Simulation summary

formula & symmetry & system & theory & remark & result \\
\hline
Cs3CdCl5 & I4/mcm & Ga substituting for Cd, 1 in 4 & GGA-PBEsol & - & cell spin magnetic moment 1 μB; largest on-site spin moment 0.303 μB \\
SrLa2S2F4 & I4/mmm & As substituting for S, 1 in 8 & r²SCAN+D3(BJ) & - & cell spin magnetic moment 1 μB; largest on-site spin moment 0.583 μB \\
In4Al2P3As3 & P3m1 & Pb_{Al} (site 1 of 2), site fraction 1/8 & HSE & doubtful & cell spin magnetic moment 0.000 μB; largest on-site spin moment 0.000 μB \\
CdZn3Se2Te2 & P3m1 & Sb substituting for Te (next to 3 Cd and 1 Zn), 12.5% Sb & r²SCAN+D3(BJ)-ATM & doubtful: the moment doesn't fit the electron count, so bands are partly filled on this k-mesh & cell spin magnetic moment 0.556 μB; largest on-site spin moment 0.144 μB \\
Ba3ZrFe2O9 & P-3m1 & S_{O} (next to 2 Fe), dopant: S, 3.7% & GAM & - & cell spin magnetic moment 24 μB \\
Rb2Mn3Se4 & Ibam & Mn_{i}⁰, 36 atoms/cell & optB88-vdW & not the ground state & cell spin magnetic moment 63 μB; largest on-site spin moment 4.492 μB \\
K3Cd3OCl8 & P1 & middle impurity pair & TASK & - & cell spin magnetic moment 2 μB; largest on-site spin moment 0.804 μB \\
Sc2VO5 & I-4 & Ga_{V} (4-fold site), site fraction 1/5 & HSE12 & - & cell spin magnetic moment 3 μB; largest on-site spin moment 0.661 μB \\